Calculated properties

Calculations on an InTl(112̄0) slab (No. 166) (10.4 Å slab) with DFT (PBEsol) yield an E_vac − EF of 3.7 eV. Calculations on a FeMn(1 1 0) slab (No. 221) (3.9 Å slab) with DFT (r2SCAN) yield a magnetic moment of 3.3 μB/atom. Calculations on a neutral missing lead atom in Pb₃SnSe₄ (No. 221) (32-site supercell) with DFT (PBEsol) yield a computed energy gap between occupied and unoccupied states of 0.000 eV. Calculations on SnGe3Si8 (P1) with PET-OMat-S (machine-learned potential) yield a bulk modulus B of 74 GPa. Calculations on V₂CO (No. 166) with DFT (LDA) yield an elastic modulus C13 of 188.9 GPa, an elastic modulus C33 of 469.8 GPa and an elastic modulus C44 of 123.7 GPa. With DFT (PBEsol), we obtain for RbW2O6 (Fm-3m) an a of 7.762 angstrom. With MS2, we obtain for a neutral missing oxygen atom (site 1 of 3) in Sn₃ZrO₈ (No. 71) (24-site supercell) a computed largest gap near EF of 0.767 eV and a computed energy gap between occupied and unoccupied states of 0.767 eV. Calculations on AgSbO3 (Fd-3m) with LDA+U yield a computed energy gap between occupied and unoccupied states of 0.000 eV. Calculations on Sb substituting for Te (site 2 of 2) in SnSTe (P3m1) (1 in 8) with r²SCAN+D3(BJ) yield a substitution energy of 0.5 eV. With HSE03, we obtain for the (110) surface of PbSn4Se5 (I4/mmm) (12.0 Å film) a computed energy gap of 0.9 eV. Calculations on CuBaF₄ (No. 36) with HSEsol yield a computed energy gap between occupied and unoccupied states of 2.989 eV and a maximum atom-resolved spin moment of 0.837 Bohr magnetons. With DFT (PBE), we obtain for NiPtGe (No. 119) a ΔHf of -0.3 eV atom⁻¹. With PBE+D3(BJ), we obtain for In4Ga19GeAs24 (P3m1) (remark: doubtful) a maximum atom-resolved spin moment of 0.000 Bohr magnetons. With DFT (PBEsol), we obtain for PdNi₃Ir₄Ge₃Si₅ (No. 6) a density of 10.52 g/cm³, a mean nearest-neighbor separation of 2.373 angstrom, an a of 5.985 angstrom, a unit-cell edge length b of 3.485 angstrom, a c-axis lattice parameter of 10.67 angstrom and an interaxial angle β in the conventional cell of 90.13 degrees. Calculations on a neutral N vacancy (site 2 of 3) in Sc4InN5 (R-3m) (30-atom cell) with DFT (r2SCAN) yield a mean radial displacement of the defect's first coordination shell (positive outward) of 0.048 angstrom and a max. displacement of host atoms of 0.117 angstrom. With DFT (r2SCAN), we obtain for the (0001) surface of Mn3Sn (P63/mmc) (6.4 Å film) a magnetic moment of 2.4 μB/atom. Calculations on a (112̄0) slab of Li (~8 Å thick) with DFT (PBE) yield a DOS within ~0.2 eV of EF of 0.523 states/eV per atom. Calculations on an IrAgCo(1 0 0) slab (No. 44) (6.7 Å slab) with DFT (PBE) yield a computed energy gap of 0.0 eV. Calculations on a two-dimensional (2D) nanosheet of InTe (No. 194) (2L) with SevenNet-0+D3(BJ) (machine-learned potential) yield a cleaving energy of 0.3 J/m^2. Calculations on a Ge(1 1 0) slab (slab thickness 4.0 Å, H-passivated) with rSCAN yield an ionization potential (IP) of 5.1 eV. Calculations on an Ag₂F(101̄0) slab (No. 164) (12.5 Å slab) with DFT (PBE) (remark: doubtful: it includes the strain energy of another functional's geometry) yield a surface energy σ of 0.5 J/m^2. With PBEsol+D3(BJ), we obtain for a copper dopant on a magnesium site in CdMgSSe (No. 156) (1 in every 9 substituted) a net μ_spin per cell of 0.992 Bohr magnetons and a maximum atom-resolved spin moment of 0.309 Bohr magnetons. With DFT (r2SCAN), we obtain for a MoWN(112̄0) slab (No. 160) (7.2 Å slab) (remark: doubtful: it includes the strain energy of another functional's geometry) a surface energy σ of 3.1 J/m^2. Calculations on Y₂MgGe₂ (No. 127) with DFT (PBEsol) yield an a of 7.201 angstrom and a c-axis lattice parameter of 4.189 angstrom.